First-principles data

amorphous HfO2 with 6.7 OH per nm², H2O adsorbed on a full inhibitor layer of (diethylamino)trimethylsilane (bound by SiMe3(NEt2) + H* → SiC3H9* + C4H11N; 2.5 per nm²), 1.19 nm² cell by transition-state theory on ωB97M-V//r2SCAN+rVV10 (remark: r2SCAN+rVV10 missed its lab check on layers' densities and losses; one patch of a glass that a learned potential made) → Arrhenius activation energy of molecular desorption (250 °C) 0.65 eV, log10 of the rate constant of molecular desorption in s⁻¹ (150 °C) 8.1, log10 of the rate constant of molecular desorption in s⁻¹ (250 °C) 9.6, log10 of the rate constant of molecular desorption in s⁻¹ (350 °C) 10.6, log10 of the rate constant of molecular desorption in s⁻¹ (450 °C) 11.3
aqueous cleavage of the Si-O bond of SiF2-O in the ring SiF2O(SiH2O)4 (a cluster model of SiO2) by water, neat H₂O, associative path, 3 added explicit H₂O by LC-ωPBE-D3(BJ)/SMD//B3LYP-D4 (remark: this method missed its lab check; the change with temperature is unreliable) → log10 of the Eyring rate per bond in s⁻¹ (80 °C, in pure water) 5.4, log10 of the Eyring rate per bond in s⁻¹ (160 °C, in pure water) 5.2
reaction Ir(EtCp)(cod)* → Ir(cod)* + (EtCp)* on Ir(111) precovered with 0.6 (EtCp) per nm², 1.61 nm² cell, cod: 1,5-cyclooctadiene by rev-vdW-DF2 (remark: this method missed its lab check on clean surfaces' barriers; a lower path, on which other bonds change too, may exist; any barrier to entering the layer is left out; the saddle is mainly another motion than the bond's breaking) → energy of the transition state relative to the gas-phase reactant -0.06 eV
a-Ta36Si54N10, quenched from the melt by r2SCAN on PBEsol geometries (remark: a learned potential made the glass) → density of states at the Fermi level 0.39 states/(eV atom)